Formula; Space group; System; Functional; Remark; Result
rhombohedral AlAs5B2Ga2; R3m; Cd replacing Ga (Cd_Ga) (site 2 of 2), on 1 of 6 sublattice sites; DFT-r2SCAN; -; substitution energy 1.5 eV
Li4SnPbI8; P-1; -; PBEsol+D3; -; mean electron effective mass 0.27 electron masses
Mo2GaC MAX phase; P63/mmc; Br substituting for C, 1 in 8; r²SCAN+D3(BJ)-ATM; -; density of states within about 0.4 eV of the Fermi level 0.509 states/eV per atom
A-type promethium oxide; -; neutral Pm self-interstitial (Pm_i), oxygen-rich, 30 atoms/cell; revTPSS; doubtful: it includes the strain energy of another functional's geometry; formation energy 13.3 eV